First-principles data

crystal & symmetry & system & theory & remark & result \\
\hline
HfO₂ with the monoclinic P21/c structure, Mg acceptors on 6.25% of the cation sublattice, O-site vacancies (3.12%) providing charge compensation & - & epitaxial constraint: polar phase (111), biaxial strain 0%, orientation of lowest energy for this phase, 1 SQS, Hf₃₀Mg₂O₆₂ & DFT-LDA & not checked against measurements; the monoclinic phase is strongly distorted & total energy relative to the ferroelectric orthorhombic (Pca2_1) film 41.9 meV per formula unit \\
the aqueous equilibrium [Cd(H3SiO4)(H2O)5]⁺ + H3SiO4⁻ ⇌ [Cd(H3SiO4)2(H2O)4] + H2O & - & ligand, in any protonation state: silicate & PBE0-D3(BJ)/SMD//B3LYP-D4 with no outer waters & the same calculation in ωB97M-V/SMD missed its lab check; the method's mean absolute error on like measurements is 10.0 log units & common logarithm of the equilibrium binding constant at 25 °C 8.2 \\
WC (tungsten monocarbide) & No. 187 & isostructural with WC, [11̄00] shear on (0001), isotropic pressure held at 4 GPa, remaining stresses relaxed, stress and strain in excess of their hydrostatic values & r2SCAN meta-GGA & - & separation of the tungsten–carbon neighbours most extended by the load when sheared to 14% strain 2.424 Å; separation of the tungsten–carbon neighbours most extended by the load when sheared to 15.7% strain 2.477 Å; separation of the tungsten–carbon neighbours most extended by the load when sheared to 17.5% strain 2.539 Å; separation of the tungsten–carbon neighbours most extended by the load when sheared to 21% strain 2.657 Å \\
interstitial N at the coincidence interface of B20 CoSi(001) with two sheets of graphene & - & solute coverage of one atom per 0.77 nm², surface unit cells matched 4:15, relative rotation 15°, 0.8% and -3% strain on graphene & r²SCAN+rVV10 & not checked against measurements; an idealized interface, with no sites tried inside the graphene; r2SCAN probably overstates its magnetism; may not be fully relaxed; the host has moments that may be an artifact; the interface was relaxed in a higher electronic state & free-surface segregation energy from an interstitial site in bulk CoSi (negative if bound), solute on the CoSi fracture surface -3.15 eV \\
SiGe oxide etching by HF₂⁻(aq) (cluster Ge(OH)F₂-OSiH₃, Ge-O bond broken) & - & microsolvated by 3 extra waters, 1 mol/L etchant, associative route & LC-ωPBE-D3(BJ)/SMD//B3LYP-D4 & this method missed its lab check & Gibbs free energy of the reactant complex relative to the separated reactants at 25 °C 21.7 kJ/mol; ΔG(INT1, adduct) at 25 °C relative to separated reactants -25.4 kJ/mol; Gibbs energy change from the separated reactants to transition state 2 (formation of the Ge–F bond accompanied by hydrogen transfer) at 25 °C -1.7 kJ/mol; ΔG(IM2) relative to isolated reactants (adduct, T = 25 °C) -29.0 kJ/mol; relative Gibbs energy of intermediate 3 (adduct, 25 °C, separated reactants = 0) -37.4 kJ/mol; ΔG_TS4 relative to the sum of the isolated reactants (Ge-O scission, T = 25 °C) -7.3 kJ/mol \\
amorphous In-Zn-O with In:Zn = 5:1 & - & O atom (of a hydroxyl; neighbours In at 2.17 Å (which has 6 O), In at 2.25 Å (6 O), In at 2.25 Å (5 O); H at 0.987 Å; 0.99 Å from the defect) at interstitial H (charge +1; as a hydroxyl; nearest metals In at 2.6 Å, In at 2.7 Å, In at 2.7 Å, In at 2.8 Å and In at 2.8 Å) & LAK on r²SCAN geometries & such values missed their lab check; a learned potential made the glass & ¹⁷O C_Q -5.38 MHz; asymmetry parameter of the nuclear quadrupole interaction 0.25 \\
gas-phase dissociation SiCl3(hmds)⁻ → SiCl2(hmds)⁻ + Cl & - & hmds: bis(trimethylsilyl)amido & ωB97M-V//ωB97X-D3(BJ) & not checked against measurements & E_diss at 0 K 2.66 eV \\
Pt substituted at the W position in non-crystalline WSi₂ & - & mean value over the sites sampled & PBEsol on r²SCAN geometries & not checked against measurements; a learned potential made the glass & energy of substitution with Pt and W chemical potentials taken from the bulk elements -0.34 eV \\